DFT results

Compound	System	Functional	Lowest Mo–F bond order (Wiberg)	Largest WBI among the Mo–F bonds	Wiberg bond index (WBI) of the Mo–oxo bond	WBI(Mo–OH)
MoOF5(OH)²⁻ (aq)	pentagonal bipyramid, spin multiplicity 1	ωB97M-V/SMD//B3LYP-D4 with no outer waters	0.41	0.54	1.84	0.73